Simulation summary

| Formula | Space group | Method | Result |
|---|---|---|---|
| Mn$_9$Pt$_2$B$_8$ | Pbam, #55 | r2SCAN | volume 9.9 Å³/atom |
| La$_2$Ni$_2$O$_5$ | C2/c, #15 | r²SCAN+U | net magnetic moment μ 0.00 Bohr magnetons per atom |